According to r²SCAN, Cr4PdRh (space group F-43m) has an unscreened Drude plasma frequency ħω_p of 2.27 eV, a lowest bulk plasmon energy of 10.13 eV, a solar energy absorption of an opaque layer of 39 %, a visible light transmittance of a 10 nm film of 15 % and a mean interband ε″ (800–2500 nm) of 48. According to r²SCAN, Au2In8Pt3 (space group Cmmm) has an unscreened Drude plasma frequency ħω_p of 5.76 eV, a minimum principal-axis bare plasma energy ħω_p,min of 5.34 eV, a lowest bulk plasmon energy of 11.90 eV, a plasmonic figure of merit −ε′/ε″ at 633 nm of 0.48, a solar energy absorption of an opaque layer of 30 % and a visible light transmittance of a 10 nm film of 22 %. According to r²SCAN, Ca2RhPt3 (space group R-3m) has a ΔHf of -0.9 eV atom⁻¹. According to r²SCAN, Ge2LaZn2 (space group I4/mmm) has a partial DOS of La 5d states at EF per eV and La atom of 0.30, a partial DOS of La 4f states at EF per eV and La atom of 0.13, a partial DOS of Zn 3d states at EF per eV and Zn atom of 0.012, a partial DOS of Ge 4s states at EF per eV and Ge atom of 0.051 and a partial DOS of Ge 4p states at EF per eV and Ge atom of 0.32. At the r²SCAN level, Co3Zn22 (space group C2/m) shows a cell volume per atom of 14 Å³/atom. At the r²SCAN level, strontium tungsten oxide (space group P21/c) shows a Bader partial charge averaged over Sr sites of 1.71 e, a Bader partial charge averaged over W sites of 2.91 e and a Bader partial charge averaged over O sites of -1.15 e. According to r²SCAN, Co3Ti4V (space group Pmmm) has an elastic stiffness constant C11 of 245 GPa, an elastic stiffness constant C12 of 83.9 GPa, an elastic stiffness constant C13 of 85.9 GPa, an elastic stiffness constant C22 of 257 GPa, an elastic stiffness constant C23 of 89.7 GPa and an elastic stiffness constant C33 of 249 GPa. According to r²SCAN, GaSc2Zn2 (space group P4/mbm) has a partial DOS of Sc 3d states at EF per eV and Sc atom of 1.05, a partial DOS of Zn 3d states at EF per eV and Zn atom of 0.019, a partial DOS of Ga 4s states at EF per eV and Ga atom of 0.009 and a partial DOS of Ga 4p states at EF per eV and Ga atom of 0.41. At the r²SCAN level, Au3BaSn (space group P4/nmm) shows a g(EF) of 0.47 per eV per atom. According to r²SCAN+rVV10, BaMnS4Sr2 (space group Cmcm) has a magnitude of the Sr quadrupole coupling constant of 17.4 MHz, a highest zero-field quadrupole resonance frequency of the Sr nuclei of 2.90 MHz, an electric field gradient (EFG) Vzz at manganese nuclei of -1.18 ×10²¹ V/m², an asymmetry parameter η of the Mn EFG tensor of 0.58, a magnitude of the Mn quadrupole coupling constant of 9.42 MHz and a highest zero-field quadrupole resonance frequency of the Mn nuclei of 2.67 MHz. At the r²SCAN level, ordered Ba0.5Ca0.5Zn (space group Amm2) shows a CIELAB lightness L* of 80, a CIELAB a* of -4, a b* coordinate in CIELAB colour space of 12 and a C* of 12. According to r²SCAN, AgCa2Sn2 (space group P4/mbm) has a D(EF) with spin-orbit interaction of 0.34 per eV per atom. According to r²SCAN, Pt2Sc2Zn15 (space group R-3m) has a ΔHf of -0.3 eV atom⁻¹. At the HSE level, CaCd3Cl8 (space group R-3m) shows a theoretical band gap Eg of 5.0 eV. According to r²SCAN+rVV10, AgInSe4Si (space group I-4) has an elastic stiffness constant C16 of -0.2 GPa. At the r²SCAN+rVV10 level, C15H10CsNO5 (space group P21) shows a me* of 5.90 m_e. According to r²SCAN, Co3MoTi4 (space group P4/mmm) has a Bader partial charge averaged over Ti sites of 1.26 e, a Bader partial charge averaged over Mo sites of -1.16 e and a Bader partial charge averaged over Co sites of -1.29 e. At the r²SCAN level, LaCoAl4 (space group Cmcm) shows an unscreened Drude plasma frequency ħω_p of 3.97 eV, a minimum principal-axis bare plasma energy ħω_p,min of 2.39 eV, a lowest bulk plasmon energy of 14.73 eV, a solar energy absorption of an opaque layer of 40 %, a visible light transmittance of a 10 nm film of 20 % and a bandwidth of hyperbolic dispersion of 0.00 eV. At the r²SCAN level, BaLa5Sn3 (space group P63/mcm) shows an abs(m_spin) on Ba (SOC) of 0.17 μ_B and a total spin moment M_spin with spin–orbit coupling (SOC) of 4.15 μB per formula unit. At the r²SCAN level, InNi9Si2 (space group P4/mmm) shows a ΔHf of -0.3 eV atom⁻¹. According to r²SCAN+rVV10, CsNpTe2 (space group R-3m) has a nearest-neighbour bond length d(Np–Te) of 3.18 Å and a nearest-neighbour bond length d(Cs–Te) of 3.80 Å. At the r²SCAN level, Co2NiRh (space group I4/mmm) shows a real permittivity ε′ at 633 nm of -11 and an ε2 at 633 nm of 25. According to r²SCAN, CeIrAlH2 (space group P63/mmc) has a partial DOS of Ce 5d states at EF per eV and Ce atom of 0.69, a partial DOS of Ce 4f states at EF per eV and Ce atom of 0.52, a partial DOS of Ir 5d states at EF per eV and Ir atom of 0.23, a partial DOS of Al 3p states at EF per eV and Al atom of 0.50 and a partial DOS of H 1s states at EF per eV and H atom of 0.007. According to r²SCAN, Au4LaSb (space group F-43m) has a La 5d electron count per atom (filled states) of 2.0, a centroid of the occupied La 5d PDOS (EF = 0) of -3.78 eV, a La 4f electron count per atom (filled states) of 0.2, a centroid of the occupied La 4f PDOS (EF = 0) of -2.43 eV, an Au 5d electron count per atom (filled states) of 9.7 and a centroid of the occupied Au 5d PDOS (EF = 0) of -4.79 eV.